Computed values

F⁻ attack on the germanium model cluster Ge(GeH3)F2-GeH3 with Ge–Ge bond rupture in aqueous solution, 3 further explicit waters, etchant at 1 mol/L, associative path; ωB97M-V/SMD//B3LYP-D4 (remark: this method missed its lab check; no saddle was found, so a constrained structure stands in for it); electronic energy of the first transition state (Ge-F bond formation) relative to the separated reactants: -31.7 kJ/mol
oxidative attack of HO2⁻ on the Ge–H bond of the germanium model cluster Ge(GeH3)F2-H in water, 3 further explicit waters, etchant at 1 mol/L, multistep oxidation; ωB97M-V/SMD//B3LYP-D4 (remark: this method missed its lab check; no saddle was found, so a constrained structure stands in for it); electronic energy of the first transition state (Ge-O bond formation) relative to the separated reactants: -27.1 kJ/mol
SiH2-Si bond hydrolysis on model Si(100) (edge of a Si10 cage, H caps, water as reactant and solvent), 3 further explicit waters, in pure water, direct path with no adduct; ωB97M-V/SMD//B3LYP-D4 (remark: this method missed its lab check; no saddle was found, so a constrained structure stands in for it); electronic energy of the first transition state relative to the separated reactants (Si-O forms, Si-Si breaks and 2 H transfers): 78.4 kJ/mol
OH⁻-induced Ge–Ge cleavage of GeH2(GeH3)-GeH3 in water (cluster model for Ge), 3 further explicit waters, etchant at 1 mol/L, direct path with no adduct; ωB97M-V/SMD//B3LYP-D4 (remark: this method missed its lab check; the vibrations don't confirm a saddle); electronic energy of the first transition state relative to the separated reactants (Ge-O forms, Ge-Ge breaks and H transfer): 25.9 kJ/mol
breaking of the Ga-O bond in [Ga(OH)3-OSi(OH)3]⁻ (a model cluster for gallium silicate) by HCl in aqueous solution, 3 further explicit waters, etchant at 1 mol/L, its parts already together, a path on which the metal first binds the new group; ωB97M-V/SMD//B3LYP-D4 (remark: this method missed its lab check; the vibrations don't confirm a saddle; includes the metal's uptake of water; the metal may hold too few waters; forms with a further bridge, which can be much lower, were left out); electronic energy of the first transition state (Ga-Cl bond formation) relative to the separated reactants: -85.6 kJ/mol
the aqueous oxidation of the Ga-As bond of GaCl2(H2O)-AsH2 (a cluster model of GaAs) by H2O2, 3 further explicit waters, etchant at 1 mol/L, multistep oxidation; ωB97M-V/SMD//B3LYP-D4 (remark: this method missed its lab check; probably too high, as this functional overestimates saddles with a long O-O bond; includes the metal's uptake of water; the metal may hold too few waters); electronic energy of the first transition state relative to the separated reactants (As-O forms, O-O breaks and 3 H transfers): 52.3 kJ/mol
oxidation of the Ge–Si bond in SiGe (modeled as a Ge(SiH3)(OH)2-SiH3 cluster) by H2O2 together with F⁻ in aqueous solution, 3 further explicit waters, etchant at 1 mol/L, its parts already together, multistep oxidation; ωB97M-V/SMD//B3LYP-D4 (remark: this method missed its lab check; no saddle was found, so a constrained structure stands in for it); electronic energy of the first transition state (Si-F bond formation) relative to the separated reactants: -9.6 kJ/mol
wet-etch step in which aqueous F⁻ breaks the Si-O bond of the SiO2 cluster model SiF3-OSi(OH)2F, 3 further explicit waters, etchant at 1 mol/L, associative path; ωB97M-V/SMD//B3LYP-D4 (remark: this method missed its lab check; no saddle was found, so a constrained structure stands in for it); electronic energy of the first transition state (Si-F bond formation) relative to the separated reactants: -67.7 kJ/mol